{"compound": "bare tetragonal SrTiO3(001), SrO-ended", "system": "ordered monolayer of the alcohol C12H26O (R-OH → RO* + H*, R = dodecyl, H* on a surface anion), 3.3 molecules per nm², 1 per cell", "method": "BEEF-vdW on rev-vdW-DF2 geometries", "remark": "this kind of calculation missed its lab check; such changes were mostly too negative", "work function shift relative to the uncoated surface, from the vacuum potential step in the absence of band bending [eV]": 1.31}
{"compound": "(0001) face of bare cobalt", "system": "ordered monolayer of the phosphonic acid C7H9O3P (R-PO(OH)2 → RPO3H* + ½ H2, R = benzyl), 3.17 molecules/nm², 1 per cell", "method": "optB88-vdW on rev-vdW-DF2 geometries", "remark": "this kind of calculation missed its lab check; such changes were mostly too negative; noisy by about 0.05 eV", "ΔWF upon coating [eV]": -1.75}
{"compound": "bare RuAl(110)", "system": "ordered monolayer of the thiol C11H25NS (R-SH → RS* + ½ H2, R = 11-aminoundecyl), 3.19 molecules per nm², 2 per cell", "method": "BEEF-vdW on rev-vdW-DF2 geometries", "remark": "this kind of calculation missed its lab check; r2SCAN+rVV10's magnetism here may be an artefact; such changes were mostly too negative", "ΔWF upon coating [eV]": -0.90}
{"compound": "clean anatase TiO₂(101) surface", "system": "ordered monolayer of the carboxylic acid C12H24O3 (R-COOH → RCOO* + H*, R = 11-hydroxyundecyl, H* on a surface anion), 2.58 molecules/nm², 1 per cell", "method": "optB88-vdW on rev-vdW-DF2 geometries", "remark": "this kind of calculation missed its lab check; such changes were mostly too negative", "work function shift relative to the uncoated surface, from the vacuum potential step in the absence of band bending [eV]": -1.26}
{"compound": "4H-SiC(0001), with one OH on each top Si atom", "system": "ordered monolayer of the silanetriol C11H27NO3Si (O-H* + R-Si(OH)3 → O-Si(OH)2R* + H2O, R = 11-aminoundecyl), 4.07 molecules/nm², 1 per cell", "method": "optB88-vdW on rev-vdW-DF2 geometries", "remark": "this kind of calculation missed its lab check; on the hexagonally stacked one of this polytype's two terraces; such changes were mostly too negative; the silanes aren't cross-linked; the uncoated slab has two close forms, which differ in work function", "work function shift relative to the uncoated surface, from the vacuum potential step in the absence of band bending [eV]": -0.26}
{"compound": "bare Rh(111)", "system": "ordered monolayer of the alcohol C10H5F17O (R-OH → RO* + ½ H2, R = 1H,1H,2H,2H-perfluorodecyl), 2.68 molecules per nm², 1 per cell", "method": "rev-vdW-DF2", "remark": "this kind of calculation missed its lab check; such changes were mostly too negative", "ΔWF upon coating [eV]": -0.70}
{"compound": "clean NiAl(110)", "system": "ordered monolayer of the carboxylic acid C7HF5O2 (R-COOH → RCOO* + ½ H2, R = pentafluorophenyl), 2.89 molecules/nm², 1 per cell", "method": "rev-vdW-DF2", "remark": "this kind of calculation missed its lab check; such changes were mostly too negative", "ΔWF upon coating [eV]": -0.31}
{"compound": "(111) face of bare gold", "system": "ordered monolayer of the phosphonic acid C11H23O3P (R-PO(OH)2 → RPO3H* + ½ H2, R = undec-10-enyl), 4.58 molecules/nm², 1 per cell", "method": "rev-vdW-DF2", "remark": "this kind of calculation missed its lab check; such changes were mostly too negative; without the herringbone reconstruction", "ΔWF upon coating [eV]": -0.85}
{"compound": "(111) face of bare nickel", "system": "ordered monolayer of the thiol C6HF5S (R-SH → RS* + ½ H2, R = pentafluorophenyl), 2.75 molecules/nm², 1 per cell", "method": "BEEF-vdW on rev-vdW-DF2 geometries", "remark": "this kind of calculation missed its lab check; such changes were mostly too negative; a lower structure may have been missed", "ΔWF upon coating [eV]": -0.13}
{"compound": "(111) face of bare iridium", "system": "ordered monolayer of the carboxylic acid C9H18O2 (R-COOH → RCOO* + ½ H2, R = octyl), 5.24 molecules/nm², 1 per cell", "method": "r2SCAN+rVV10 on rev-vdW-DF2 geometries", "remark": "this kind of calculation missed its lab check; such changes were mostly too negative", "ΔWF upon coating [eV]": -2.27}
{"compound": "(110) face of bare tantalum", "system": "ordered monolayer of the thiol C6H5F9S (R-SH → RS* + ½ H2, R = 1H,1H,2H,2H-perfluorohexyl), 3.26 molecules/nm², 1 per cell", "method": "rev-vdW-DF2", "remark": "this kind of calculation missed its lab check; such changes were mostly too negative", "ΔWF upon coating [eV]": -0.08}
{"compound": "clean TiC(100)", "system": "ordered monolayer of the carboxylic acid C7H6O2 (R-COOH → RCOO* + ½ H2, R = phenyl), 4.29 molecules/nm², 2 per cell", "method": "r2SCAN+rVV10 on rev-vdW-DF2 geometries", "remark": "this kind of calculation missed its lab check; such changes were mostly too negative", "ΔWF upon coating [eV]": -0.78}
{"compound": "bare Ag(111)", "system": "ordered monolayer of the carboxylic acid C12H25NO2 (R-COOH → RCOO* + ½ H2, R = 11-aminoundecyl), 3.97 molecules per nm², 2 per cell", "method": "BEEF-vdW on rev-vdW-DF2 geometries", "remark": "this kind of calculation missed its lab check; such changes were mostly too negative", "ΔWF upon coating [eV]": -0.73}
{"compound": "clean TiN(100)", "system": "ordered monolayer of the alcohol C4H10O (R-OH → RO* + ½ H2, R = butyl), 3.2 molecules/nm², 2 per cell", "method": "optB88-vdW on rev-vdW-DF2 geometries", "remark": "this kind of calculation missed its lab check; such changes were mostly too negative; noisy by about 0.05 eV", "ΔWF upon coating [eV]": 0.06}
{"compound": "clean RuO₂(110)", "system": "ordered monolayer of the phosphonic acid C12H27O3P (R-PO(OH)2 → RPO3H* + H*, R = dodecyl, H* on a surface anion), 5.1 molecules/nm², 2 per cell", "method": "r2SCAN+rVV10 on rev-vdW-DF2 geometries", "remark": "this kind of calculation missed its lab check; r2SCAN+rVV10's magnetism here may be an artefact; such changes were mostly too negative; not every molecule is bonded to the surface; protons moved, so the layer isn't quite the equation's product; without spin, though the layer may be magnetic", "ΔWF upon coating [eV]": -0.57}
{"compound": "clean MgO(100)", "system": "ordered monolayer of the alcohol C12H26O (R-OH → RO* + H*, R = dodecyl, H* on a surface anion), 4.55 molecules/nm², 2 per cell", "method": "BEEF-vdW on rev-vdW-DF2 geometries", "remark": "this kind of calculation missed its lab check; such changes were mostly too negative; protons moved, so the layer isn't quite the equation's product", "work function shift relative to the uncoated surface, from the vacuum potential step in the absence of band bending [eV]": 0.10}